Computed values

Formula; Space group; Method; Result
NiZr3S6; P-31c; DFT-r2SCAN; maximum sphere-projected spin moment 0.86 μ_B
LiAgZnF4; Imma; DFT-r2SCAN; "electron density-of-states effective mass 0.58 m₀; effective DOS N_c (T = 300 K) 1.1e+19 cm^-3; energy separation between the two lowest conduction bands 4.44 eV; m_h* 12 m₀; hole density-of-states effective mass 14 m₀; VB effective density of states at 300 K 1.4e+21 cm^-3"
kesterite-type copper zinc tin sulfide; -; DFT-r2SCAN; "electric field gradient V_zz at Zn -0.146 ×10²¹ V/m²; η_Q(Zn) 0.00; magnitude of the Zn quadrupole coupling constant 0.430 MHz; highest pure quadrupole resonance frequency of zinc 0.129 MHz; electric field gradient V_zz at Sn -0.64 ×10²¹ V/m²; η_Q(Sn) 0.00"
monoclinic hafnium molybdate; C2/c; DFT-r2SCAN; "electron effective mass at 13° from the c axis 1.2 m₀; electron mass in a direction 13° away from the perpendicular to the b–c plane 2.6 m₀; m_e* along b 2.9 m₀"
Ag2GeS3; P21/c; DFT-r2SCAN; energy separation ΔE to the next valence band 0.00 eV
Ac2BiHO; I-4m2; DFT-r2SCAN; N(E_F) with SOC 0.07 per eV per atom
Tl2CuRhBr6; Fm-3m; r2SCAN+rVV10; "band center ε_4d − E_VBM of occupied Rh states -1.82 eV; 4p orbital population per Br atom (occupied states) 5.3; band center ε_4p − E_VBM of occupied Br states -2.39 eV"
Fe4IrGa; P4/mmm; DFT-r2SCAN; "absorption cross section per particle volume (C_abs/V) for a small sphere immersed in water, 400 to 700 nm 13 μm²/μm³; absorption cross section per particle volume (C_abs/V) for a small sphere immersed in water, 700 to 1350 nm 4.7 μm²/μm³"
C34H22N6O14Zn4; P-1; r2SCAN+rVV10; "elastic constant C11 76.0 GPa; elastic constant C12 41.8 GPa; elastic constant C13 43.1 GPa; elastic constant C22 67.2 GPa; elastic constant C23 41.9 GPa; elastic constant C33 53.4 GPa"
BaScSb; I4/mmm; r2SCAN+rVV10; "ε_1 at 633 nm 10; imaginary dielectric function ε_2(633 nm) 7.5"
Tl2CdGeTe4; I-42m; r2SCAN+rVV10; "pressure derivative of the band gap -204 meV/GPa; calculated band gap volume deformation potential 5.49 eV; calculated dE_g^dir/d ln V 4.54 eV; bulk modulus B 26.9 GPa"
Tl2SnClF5; I4mm; r2SCAN+rVV10; average electron effective mass 0.66 m₀